First-principles data

## wurtzite GaN, substitutional F impurity at the N site next to a substitutional B impurity at the Ga site (F_N–B_Ga), in its lowest form at each charge
HSE06 hybrid DFT results
remark: its two charges lie on unlike sites or axes; not checked against measurements
transition level above the valence band top at a hydrostatic volume change of -1.5% (+2/0): 2.705 eV
transition level above the valence band top at a hydrostatic volume change of +1.5% (+2/0): 2.762 eV
transition level above the valence band top at -2% biaxial strain in the (001) plane (+2/0): 2.213 eV
transition level above the valence band top at -1% strain under uniaxial stress along [100] in the most favourable orientation (+2/0): 2.649 eV
transition level above the valence band top at +1% strain under uniaxial stress along [100] in the most favourable orientation (+2/0): 2.800 eV

## hexagonal La₂O₃ (space group P-3m1), substitutional Cu impurity at the La site (Cu_La), in its lowest form at each charge
HSE06 hybrid DFT results
remark: the supercell may bias an open shell's anisotropy; not checked against measurements
transition level above the valence band top at a hydrostatic volume change of -1.5% (0/-1): 1.524 eV
transition level above the valence band top at a hydrostatic volume change of +1.5% (0/-1): 1.513 eV
transition level above the valence band top at +2% biaxial strain in the (001) plane (0/-1): 1.444 eV
transition level above the valence band top at -1% strain under uniaxial stress along [100] in the most favourable orientation (0/-1): 1.481 eV
transition level above the valence band top at +1% strain under uniaxial stress along [100] in the most favourable orientation (0/-1): 1.491 eV

## cubic BN, H interstitial defect next to a N vacancy (Hᵢ–V_N), in its lowest form at each charge
HSE06 hybrid DFT results
remark: not checked against measurements
transition level above the valence band top at a hydrostatic volume change of -1.5% (+1/0): 3.365 eV
transition level above the valence band top at a hydrostatic volume change of +1.5% (+1/0): 3.426 eV
transition level above the valence band top at +2% biaxial strain in the (001) plane in the most favourable orientation (+1/0): 3.286 eV
transition level above the valence band top at -1% strain under uniaxial stress along [110] in the most favourable orientation (+1/0): 3.261 eV
transition level above the valence band top at +1% strain under uniaxial stress along [110] in the most favourable orientation (+1/0): 3.300 eV

## HfZrO4 (space group Pc), Al on Zr's site next to N on O's site, an ordered alloy, in its lowest form at each charge
HSE06 hybrid DFT results
remark: the supercell may bias an open shell's anisotropy; not checked against measurements
transition level above the valence band top at a hydrostatic volume change of -1.5% (+3/+1): 2.059 eV
transition level above the valence band top at a hydrostatic volume change of +1.5% (+3/+1): 2.072 eV
transition level above the valence band top at -2% biaxial strain in the (001) plane (+3/+1): 2.002 eV
transition level above the valence band top at +2% biaxial strain in the (001) plane (+3/+1): 2.131 eV
transition level above the valence band top at -1% strain under uniaxial stress along [100] (+3/+1): 2.033 eV
transition level above the valence band top at +1% strain under uniaxial stress along [100] (+3/+1): 2.089 eV

## C (space group Fd-3m), Ge on C's site next to a vacancy of C, in its lowest form at each charge
HSE06 hybrid DFT results
transition level above the valence band top at a hydrostatic volume change of -1.5% (-1/-2): 2.811 eV
transition level above the valence band top at a hydrostatic volume change of +1.5% (-1/-2): 2.779 eV
transition level above the valence band top at -2% biaxial strain in the (001) plane in the most favourable orientation (-1/-2): 2.780 eV
transition level above the valence band top at +2% biaxial strain in the (001) plane in the most favourable orientation (-1/-2): 2.572 eV
transition level above the valence band top at -1% strain under uniaxial stress along [110] in the most favourable orientation (-1/-2): 2.739 eV
transition level above the valence band top at +1% strain under uniaxial stress along [110] in the most favourable orientation (-1/-2): 2.744 eV

## 3C-SiC (space group F-43m), substitutional Ga impurity at the Si site (Ga_Si), in its lowest form at each charge
HSE06 hybrid DFT results
remark: not checked against measurements
transition level above the valence band top at a hydrostatic volume change of -1.5% (0/-1): 0.309 eV
transition level above the valence band top at a hydrostatic volume change of +1.5% (0/-1): 0.305 eV
transition level above the valence band top at -2% biaxial strain in the (001) plane in the most favourable orientation (0/-1): 0.288 eV
transition level above the valence band top at +2% biaxial strain in the (001) plane in the most favourable orientation (0/-1): 0.192 eV
transition level above the valence band top at -1% strain under uniaxial stress along [110] in the most favourable orientation (0/-1): 0.272 eV
transition level above the valence band top at +1% strain under uniaxial stress along [110] in the most favourable orientation (0/-1): 0.285 eV

## o-HfO₂ (space group Pca2₁), substitutional Si impurity at the Hf site next to a substitutional F impurity at the O site (Si_Hf–F_O), in its lowest form at each charge
HSE06 hybrid DFT results
remark: its two charges lie on unlike sites or axes; not checked against measurements
transition level above the valence band top at a hydrostatic volume change of -1.5% (+1/-1): 5.062 eV
transition level above the valence band top at a hydrostatic volume change of +1.5% (+1/-1): 4.969 eV
transition level above the valence band top at -2% biaxial strain in the (001) plane (+1/-1): 5.055 eV
transition level above the valence band top at +2% biaxial strain in the (001) plane (+1/-1): 4.963 eV
transition level above the valence band top at -1% strain under uniaxial stress along [100] (+1/-1): 4.991 eV
transition level above the valence band top at +1% strain under uniaxial stress along [100] (+1/-1): 5.036 eV

## theta-Al₂O₃, H interstitial defect next to a H interstitial defect (Hᵢ–Hᵢ), in its lowest form at each charge
HSE06 hybrid DFT results
remark: the pair may not be bound; not checked against measurements
transition level above the valence band top at a hydrostatic volume change of -1.5% (0/-2): 5.117 eV
transition level above the valence band top at a hydrostatic volume change of +1.5% (0/-2): 5.029 eV
transition level above the valence band top at -2% biaxial strain in the (001) plane (0/-2): 5.057 eV
transition level above the valence band top at +2% biaxial strain in the (001) plane (0/-2): 5.089 eV
transition level above the valence band top at -1% strain under uniaxial stress along [100] (0/-2): 5.073 eV
transition level above the valence band top at +1% strain under uniaxial stress along [100] (0/-2): 5.072 eV

## wurtzite AlN, substitutional C impurity at the N site next to a substitutional B impurity at the Al site (C_N–B_Al), in its lowest form at each charge
HSE06 hybrid DFT results
remark: not checked against measurements
transition level above the valence band top at a hydrostatic volume change of -1.5% (+2/0): 1.058 eV
transition level above the valence band top at a hydrostatic volume change of +1.5% (+2/0): 1.175 eV
transition level above the valence band top at +2% biaxial strain in the (001) plane (+2/0): 0.950 eV
transition level above the valence band top at -1% strain under uniaxial stress along [100] in the most favourable orientation (+2/0): 1.180 eV
transition level above the valence band top at +1% strain under uniaxial stress along [100] in the most favourable orientation (+2/0): 1.095 eV

## cubic In₂O₃, substitutional Co impurity at the In site (Co_In), in its lowest form at each charge
HSE06 hybrid DFT results
remark: the supercell may bias an open shell's anisotropy; not checked against measurements
transition level above the valence band top at a hydrostatic volume change of -1.5% (+1/0): 0.974 eV
transition level above the valence band top at a hydrostatic volume change of +1.5% (+1/0): 0.840 eV
transition level above the valence band top at -2% biaxial strain in the (001) plane in the most favourable orientation (+1/0): 0.944 eV
transition level above the valence band top at +2% biaxial strain in the (001) plane in the most favourable orientation (+1/0): 0.766 eV
transition level above the valence band top at -1% strain under uniaxial stress along [110] in the most favourable orientation (+1/0): 0.917 eV
transition level above the valence band top at +1% strain under uniaxial stress along [110] in the most favourable orientation (+1/0): 0.893 eV

## low quartz (SiO₂), Cu interstitial defect (Cuᵢ), in its lowest form at each charge
HSE06 hybrid DFT results
remark: the supercell may bias an open shell's anisotropy; not checked against measurements
transition level above the valence band top at a hydrostatic volume change of -1.5% (+2/+1): 1.385 eV
transition level above the valence band top at a hydrostatic volume change of +1.5% (+2/+1): 1.318 eV
transition level above the valence band top at -2% biaxial strain in the (001) plane (+2/+1): 1.405 eV
transition level above the valence band top at +2% biaxial strain in the (001) plane (+2/+1): 1.278 eV
transition level above the valence band top at -1% strain under uniaxial stress along [100] in the most favourable orientation (+2/+1): 1.380 eV
transition level above the valence band top at +1% strain under uniaxial stress along [100] in the most favourable orientation (+2/+1): 1.338 eV

## HfSiO4 (space group I41/amd), interstitial H, in its lowest form at each charge
HSE06 hybrid DFT results
remark: not checked against measurements
transition level above the valence band top at a hydrostatic volume change of -1.5% (+1/-1): 4.774 eV
transition level above the valence band top at a hydrostatic volume change of +1.5% (+1/-1): 4.753 eV
transition level above the valence band top at -2% biaxial strain in the (001) plane (+1/-1): 4.705 eV
transition level above the valence band top at +2% biaxial strain in the (001) plane (+1/-1): 4.809 eV
transition level above the valence band top at -1% strain under uniaxial stress along [100] in the most favourable orientation (+1/-1): 4.755 eV
transition level above the valence band top at +1% strain under uniaxial stress along [100] in the most favourable orientation (+1/-1): 4.782 eV

## zinc-blende GaAs, H interstitial defect next to a substitutional O impurity at the As site (Hᵢ–O_As), in its lowest form at each charge
HSE06 hybrid DFT results
transition level above the valence band top at a hydrostatic volume change of -1.5% (+2/0): 0.345 eV
transition level above the valence band top at a hydrostatic volume change of +1.5% (+2/0): 0.501 eV
transition level above the valence band top at +2% biaxial strain in the (001) plane in the most favourable orientation (+2/0): 0.430 eV
transition level above the valence band top at -1% strain under uniaxial stress along [110] in the most favourable orientation (+2/0): 0.336 eV
transition level above the valence band top at +1% strain under uniaxial stress along [110] in the most favourable orientation (+2/0): 0.394 eV

## MgO (space group Fm-3m), F on O's site next to a vacancy of Mg, in its lowest form at each charge
HSE06 hybrid DFT results
remark: the supercell may bias an open shell's anisotropy; not checked against measurements
transition level above the valence band top at a hydrostatic volume change of -1.5% (0/-1): 0.758 eV
transition level above the valence band top at a hydrostatic volume change of +1.5% (0/-1): 0.738 eV
transition level above the valence band top at -2% biaxial strain in the (001) plane in the most favourable orientation (0/-1): 0.735 eV
transition level above the valence band top at +2% biaxial strain in the (001) plane in the most favourable orientation (0/-1): 0.730 eV
transition level above the valence band top at -1% strain under uniaxial stress along [110] in the most favourable orientation (0/-1): 0.727 eV
transition level above the valence band top at +1% strain under uniaxial stress along [110] in the most favourable orientation (0/-1): 0.707 eV

## monoclinic Ga₂O₃, substitutional Fe impurity at the Ga site (Fe_Ga), in its lowest form at each charge
HSE06 hybrid DFT results
remark: the spin is unsure; the supercell may bias an open shell's anisotropy; not checked against measurements
transition level above the valence band top at a hydrostatic volume change of -1.5% (+1/0): 0.688 eV
transition level above the valence band top at a hydrostatic volume change of +1.5% (+1/0): 0.593 eV
transition level above the valence band top at -2% biaxial strain in the (001) plane (+1/0): 0.757 eV
transition level above the valence band top at +2% biaxial strain in the (001) plane (+1/0): 0.440 eV
transition level above the valence band top at -1% strain under uniaxial stress along [100] (+1/0): 0.682 eV
transition level above the valence band top at +1% strain under uniaxial stress along [100] (+1/0): 0.605 eV

## diamond cubic Si, Ni interstitial defect next to a substitutional B impurity (Niᵢ–B_Si), in its lowest form at each charge
HSE06 hybrid DFT results
transition level above the valence band top at a hydrostatic volume change of -1.5% (0/-1): 0.519 eV
transition level above the valence band top at a hydrostatic volume change of +1.5% (0/-1): 0.568 eV
transition level above the valence band top at -2% biaxial strain in the (001) plane in the most favourable orientation (0/-1): 0.447 eV
transition level above the valence band top at -1% strain under uniaxial stress along [110] in the most favourable orientation (0/-1): 0.470 eV
transition level above the valence band top at +1% strain under uniaxial stress along [110] in the most favourable orientation (0/-1): 0.531 eV